According to PBEsol on HSE06 geometries, the Al<sub>Zr</sub>–F<sub>O</sub> complex in ZrHfO<sub>4</sub> [Pc] (polar orthorhombic phase, Hf and Zr in alternate (001) planes, charge -1, spin 1/2, on the O site with 1 Hf and 2 Zr at a mean 2.11 Å, about C1 symmetry, nucleus: F with 1 Al at 1.93 Å, 1 Hf at 2.42 Å and 1 Zr at 2.47 Å, part of the defect, 2.47 Å from the atom with the most spin) (remark: in a test radical the isotropic part was over 25% off the all-electron value) has a ¹⁹F isotropic hyperfine interaction A<sub>iso</sub> of 141 MHz and an anisotropic hf coupling A<sub>aniso</sub> of ¹⁹F (A∥ = A<sub>iso</sub> + 2A_aniso) of 18.7 MHz. According to r2SCAN on HSE06 geometries, the F<sub>O</sub>–In<sub>Hf</sub> complex in baddeleyite-type HfO<sub>2</sub> (charge -1, spin 1/2, on the O site with 3 Hf at a mean 2.08 Å, about C1 symmetry, nucleus: F with 2 Hf at 2.09 to 2.18 Å, 1 In at 2.28 Å and 1 O at 2.37 Å, part of the defect, 2.28 Å from the atom with the most spin) (remark: this charge is never the stable one; in a test radical the isotropic part was over 25% off the all-electron value) has a ¹⁹F isotropic hyperfine interaction A<sub>iso</sub> of 648 MHz and an anisotropic hf coupling A<sub>aniso</sub> of ¹⁹F (A∥ = A<sub>iso</sub> + 2A_aniso) of 38.1 MHz. At the PBEsol on HSE06 geometries level, F on O's site next to F on O's site in alpha-Al2O3 [R-3c] (charge -1, spin 1/2, about C1 symmetry, nucleus: F with 2 Al at 1.89 to 1.93 Å and 1 F at 2.06 Å, part of the defect, 1.89 Å from the atom with the most spin) (remark: this charge is never the stable one; in a test radical the isotropic part was over 25% off the all-electron value) shows a ¹⁹F isotropic hyperfine interaction A<sub>iso</sub> of 25.4 MHz and an anisotropic hf coupling A<sub>aniso</sub> of ¹⁹F (A∥ = A<sub>iso</sub> + 2A_aniso) of 49.0 MHz. At the r2SCAN on HSE06 geometries level, F on O's site next to Sc on Mg's site in MgO [Fm-3m] (charge 0, spin 1, about Cs symmetry, nucleus: F with 3 Mg at 1.95 to 1.98 Å and 1 Sc at 2.34 Å, part of the defect, 2.34 Å from the atom with the most spin) (remark: the ground state is unsure; in a test radical the isotropic part was over 25% off the all-electron value) shows a ¹⁹F isotropic hyperfine interaction A<sub>iso</sub> of 637 MHz and an anisotropic hf coupling A<sub>aniso</sub> of ¹⁹F (A∥ = A<sub>iso</sub> + 2A_aniso) of 28.8 MHz.